At the DFT-PBEsol level, the BiIn₃Te₄(100) surface in #139 (12.5-Å-thick slab) shows an E_vac − E_F of 4.32 eV. According to DFT-HSE06, GeSc₅Se₅ in #12 has an electronic density of states near the Fermi level (within about 0.4 eV) of 0.199 states/eV per atom.